Computed values

DFT-r2SCAN gives Sr2IBr3 (space group P-4m2) (remark: doubtful) a conduction-band effective mass of 0.41 m_0.
OFR2 gives Au2AlGaS4 (space group No. 82) a conduction-band effective mass of 0.11 m_0.
HSE12s predicts that Na2BiInSe4 (space group No. 10) has a conduction-band effective mass of 0.20 m_0.
DFT-PBEsol predicts that Sc2In3Ga3N8 (space group No. 156) has a conduction-band effective mass of 0.16 m_0.
DFT-PBEsol predicts that SnSi4C5 (space group Imm2) has a conduction-band effective mass of 0.29 m_0.
DFT-HSE06 gives LaAuCdSb2 (space group P3m1) (remark: doubtful) a conduction-band effective mass of 0.70 m_0.
DFT (LDA) gives Pb2Cd2S3Se (space group R-3m) a conduction-band effective mass of 0.18 m_0.
DFT-HSE06 gives HgMn3Se3Te (space group No. 156) (remark: not the ground state) a conduction-band effective mass of 0.10 m_0.
DFT-r2SCAN predicts that Li3Ta2NbO9 (space group No. 65) has a conduction-band effective mass of 0.45 m_0.
DFT-PBEsol predicts that CdZn2SSe2 (space group No. 8) has a conduction-band effective mass of 0.10 m_0.
mBEEF predicts that ScBiSe3 (space group No. 11) has a conduction-band effective mass of 0.77 m_0.
DFT-PBEsol predicts that ZnAl2SnN4 (space group No. 82) has a conduction-band effective mass of 0.20 m_0.
DFT (LDA) gives Pb2SrS3 (space group No. 164) a conduction-band effective mass of 0.22 m_0.
DFT-PBEsol gives K2AcYSe4 (space group No. 10) (remark: doubtful) a conduction-band effective mass of 0.52 m_0.
DFT-PBEsol predicts that Fr2Cd2BrCl5 (space group No. 38) has a conduction-band effective mass of 0.35 m_0.
DFT-r2SCAN predicts that Li2MgZnN2 (space group No. 160) has a conduction-band effective mass of 0.22 m_0.